Simulation summary

When Tl7Se8 (Fm-3m) is calculated with DFT-r2SCAN, the magnetic moment is 0.00 μB per atom.

We ran DFT-r2SCAN on rhombohedral molybdenum monocarbide (R3m) and found that its magnetic moment is 0.00 μB per atom.

We ran DFT-r2SCAN on orthorhombic Nb₂Pt (Cmmm) and found that its magnetic moment is 0.00 μB per atom.

We ran DFT-r2SCAN on hexagonal B₄CRe₂Tc (P-6m2) and found that its magnetic moment is 0.00 μB per atom.

When orthorhombic Cs₂PtSe₂ (Immm) is calculated with r2SCAN+rVV10, the magnetic moment is 0.00 μB per atom.

When cubic ytterbium dichloride (Fm-3m) is calculated with r2SCAN+rVV10, the magnetic moment is 0.00 μB per atom.

We ran DFT-HSE06 on rhombohedral barium metatitanate and found that its magnetic moment is 0.00 μB per atom.

We ran DFT-r2SCAN on tetragonal H₄PtRb₂ (I4/mmm) and found that its magnetic moment is 0.00 μB per atom.

When NiAs-type AlP (P63/mmc) is calculated with DFT-r2SCAN, the magnetic moment is 0.00 μB per atom.

We ran r2SCAN+rVV10 on rhombohedral As₂Au₃Cs₃ (R-3m) and found that its magnetic moment is 0.00 μB per atom.

When KTi3Bi3Te (Fmmm) is calculated with DFT-r2SCAN, the magnetic moment is 0.00 μB per atom.

When trigonal F₆MgRa₂ (P-3m1) is calculated with DFT-r2SCAN, the magnetic moment is 0.00 μB per atom.

When orthorhombic B₃BeLiMo (Pmm2) is calculated with DFT-r2SCAN, the magnetic moment is 0.00 μB per atom.

When tetragonal AlNaTe₄Zn₂ (I-4) is calculated with DFT-r2SCAN, the magnetic moment is 0.00 μB per atom.

When rhombohedral Cl₆LiP (R-3) is calculated with DFT-r2SCAN, the magnetic moment is 0.00 μB per atom.

When Li2CaMg2Cd5 (P4/mmm) is calculated with DFT-PBEsol, the magnetic moment is 0.00 μB per atom.

When orthorhombic Br₂FK (Pmc2₁) is calculated with DFT-r2SCAN, the magnetic moment is 0.00 μB per atom.

We ran DFT-r2SCAN on rhombohedral Mo₃P₂S₂ (R3m) and found that its magnetic moment is 0.00 μB per atom.

We ran DFT-r2SCAN on hexagonal potassium calcium fluorocarbonate (P-6m2) and found that its magnetic moment is 0.00 μB per atom.

We ran DFT-PBEsol on cubic diruthenium phosphide (Fm-3m) and found that its magnetic moment is 0.00 μB per atom.

We ran DFT-PBEsol on hexagonal In₉KNi₂ (P6/mmm) and found that its magnetic moment is 0.00 μB per atom.

We ran optB86b-vdW on trigonal HgPbSe₂ (P3m1) and found that its magnetic moment is 0.00 μB per atom.

When cubic perovskite caesium calcium fluoride is calculated with DFT-HSE06, the magnetic moment is 0.00 μB per atom.

When CaZnN (P4/nmm) is calculated with r2SCAN+rVV10, the magnetic moment is 0.00 μB per atom.